DFT results

crystal & case & theory & remark & solution energy (taking up rutile TiO2 and giving off monoclinic HfO2) [eV per Ti] \\
\hline
free-standing (001) slab of monoclinic (P21/c) Hf$_{0.5}$Zr$_{0.5}$O$_2$ with 6 cation layers & Hf and Zr in alternate planes, 2×1 cell, bare, doped with 1 Ti for Hf per 53 Å² cell, dopants in the middle layers & PBEsol on r2SCAN+rVV10 geometries & not checked against measurements & 0.232 \\